compound  symmetry  method  bulk modulus K [GPa]
Ag3 Al1 Ti4  No. 139  GGA-PBEsol  127
ordered W0.5Mo0.5Rh  No. 65  PET-OMAD-S (machine-learned potential)  267
Br2 I2 Pt1  No. 10  r²SCAN+D3(BJ)  26
CsRbHOBr  Cm  r²SCAN  14